- ordered Ge₃.₅Si₂.₅C (R3m), Ga-for-Ge substitution (site 7 of 7), 1 out of 21: DFT-LDA D(E) averaged from about 0.4 eV below to about 0.4 eV above E_F 0.100 states/eV per atom
- beta1-Cu3Al (Fm-3m), Fe substituting for Al, 1 in 8: DFT (PBEsol) D(E) averaged from about 0.4 eV below to about 0.4 eV above E_F 0.351 states/eV per atom, near-E_F spin polarization -22.99 %, total magnetization of the cell 2.553 μB, maximum local spin moment 2.646 μB
- Ag₇Al₃(110) (Pmm2), film thickness 7.1 Å: DFT (r2SCAN) average distance from each atom to its closest neighbor 2.761 Å, film thickness measured between the outermost atomic centers 4.829 Å, minimum distance between any two atoms 2.654 Å
- Mg2GeSe4 (I-42m): hybrid DFT (HSE06) calculated bandgap energy 3.13 eV; vs measured: Mg2GeSe4 (orthorhombic, Pnma): band gap = 2.02 eV (single crystal)
- BaMgCuAs₂ (I4̄m2): hybrid DFT (HSE06) D(E) averaged from about 0.2 eV below to about 0.2 eV above E_F 0.387 states/eV per atom
- AuIn (P63/mmc), (10-10) surface, 11.2 Å film: hybrid DFT (HSE06) (remark: doubtful: it includes the strain energy of another functional's geometry) surface energy 0.61 J m⁻²
- ordered In₀.₄Ga₀.₆As₀.₄Sb₀.₆(100) (Imm2), film thickness 8.6 Å: r²SCAN+D3(BJ)-ATM+SOC (remark: doubtful: it includes the strain energy of another functional's geometry) surface energy 0.62 J m⁻²
- Ti₂SnN(112̄0) (R3m), film thickness 6.1 Å: hybrid DFT (HSE06) D(E) averaged from about 0.2 eV below to about 0.2 eV above E_F 0.380 states/eV per atom
- Ga₆P₅Sb (P3m1), neutral vacant Ga site (site 5 of 6), 48 atoms per supercell: hybrid DFT (HSE06) calculated maximum bandgap in the neighbourhood of the Fermi energy 0.428 eV, calculated electronic gap between occupied and empty levels 0.000 eV
- V3Co (Pm-3n), Cu substituting for Co, 1 in 8: HSEsol D(E) averaged from about 0.4 eV below to about 0.4 eV above E_F 0.630 states/eV per atom
- In2Ga5Sb7 (P1), Sn substituting for Sb (site 5 of 7), 1 in 14: PET-MAD-S 1.6 (machine-learned potential) energy of substitution 0.74 eV
- InAl8 (I4/mmm), (001) surface, 4.0 Å film: vdW-DF2 electron work function 4.14 eV